Simulation summary

CuV2O6 [P-1] by optB86b-vdW+U => magnetic moment per atom 0.11 μ_B/atom
B5AlN4P2 [R3], +0.5% biaxial strain in the (0001) plane by PBE0 => theoretical E_gap 4.06 eV
orthorhombic ordered NaBr₀.₅I₀.₅ [Imma] by PBEsol+D3 => incompressibility 22 GPa
trigonal PbSbAsO₆ [P312], constrained to the BaSbAsO₆ lattice by DD-RSH-CAM => theoretical direct gap Eg,dir 5.293 eV
rhombohedral Al₂Mg₃S₆ [R3] by r2SCAN => incompressibility 44 GPa
Zr3TiNb2Ge4 [Amm2] by PET-MAD-S 1.6 (machine-learned potential) => shear modulus (VRH average) 82.24 GPa, isotropic Young's modulus in the Voigt–Reuss–Hill (VRH) scheme 202.5 GPa, Poisson's ratio νH in the Hill approximation 0.231, longitudinal wave speed cL in a polycrystal 5.647 km s⁻¹, polycrystalline shear wave velocity 3.340 km s⁻¹, elastic Debye temperature θD 420.5 K
monoclinic La₂Si₂O₇ [C2/m] by LDA (remark: doubtful: it includes the strain energy of another functional's geometry) => E_form -3.51 eV atom⁻¹
YAB (Al₃YB₄O₁₂) [R32] by HSE06 (remark: doubtful) => direction-averaged hole mass mh (harmonic mean) 6.449 m_0
cubic PtNi₃Rh₄Ge₄ [P-43m], at 9 gigapascals by PBEsol => V/N 14.0 Å³ per atom
orthorhombic PdCs₂S₂ [Cmc2₁], under biaxial strain of -2.4% in the (100) plane by HSE06 => longest S–neighbour distance in the first coordination sphere 2.391 Å, perpendicular strain ε⊥ along the (100) normal 0.822 %
FeCoSi [P63/mmc], on the lattice of FeCoGa by PBEsol => average distance from each atom to its closest neighbor 2.374 Å, ⟨dNN⟩ (Si site, 11-fold coordination) 2.522 Å
trigonal CuMg₂ [P-3m1] by AM05 => DOS within ~0.2 eV of EF 0.351 states/eV per atom
monoclinic GaCoLuO₄ [Cm] by PBEsol => electron effective mass m* 0.41 m_0
tetragonal CoAu₂MgC [P4/mmm] by HSE06 => largest local magnetic moment (spin contribution) 1.869 μ_B, Poisson's ratio νH in the Hill approximation 0.366, longitudinal wave speed cL in a polycrystal 3.952 km s⁻¹, polycrystalline shear wave velocity 1.815 km s⁻¹, elastic Debye temperature θD 248.5 K
Hg2Mg3Se3Te2 [Cm] by HSE06 => crystallographic density Dx 5.327 g/cm3, average distance from each atom to its closest neighbor 2.640 Å, lattice parameter a 14.66 Å, b-axis lattice constant 4.420 Å, cell length c 10.73 Å, conventional unit cell angle β 120.0 °
orthorhombic ordered Na₂CuP₀.₅Sb₀.₅ [Amm2] by PET-OMat-S (machine-learned potential) => minimum optical phonon frequency ω_min at the Γ point (imaginary modes negative) 77.88 cm-1